Simulation summary

Q: What does one-shot HSE06 on r²SCAN+rVV10 orbitals and geometries give for a free-standing (101) film of 6 cation layers cut from polar orthorhombic (Pca21) ZrO2 (polar axis c, with 3 H2O taken up on each face and 1 × (H⁺ taken off on the positive face and H⁺ added on the negative face) per 37 Å² cell) (remark: not checked against measurements; the bare film is only metastable; sensitive to the arrangement of H)?
A: The change in ionization potential relative to the bare film (from the bulk VBM, averaged over both surfaces) is -0.95 eV.

Q: What does HSE06 on r²SCAN+rVV10 geometries give for a t-Hf0.5Zr0.5O2 (110) slab in vacuum (P42/nmc, 6 cation layers) (indices defined for lattice constants 3.6, 3.6, 5.2 Å, hafnium and zirconium occupying alternate planes, double-sided adsorption with 2 H2O per side in a 26 Å² cell) (remark: not checked against measurements; the bare film is only metastable; it may have no barrier to the lower form; sensitive to the arrangement of H; only metastable)?
A: The change in ionization potential relative to the bare film (from the bulk VBM, averaged over both surfaces) is -2.15 eV.

Task: estimate the one-shot HSE06 on r²SCAN+rVV10 orbitals and geometries result for a free-standing (010) film of 6 cation layers cut from polar orthorhombic (Pca21) HfO2 (polar axis c, with 2 HF taken up on each face per 26 Å² cell) (remark: not checked against measurements; the bare film is only metastable; sensitive to the arrangement of H).
Answer: change in ionization potential relative to the bare film (from the bulk VBM, averaged over both surfaces) 0.13 eV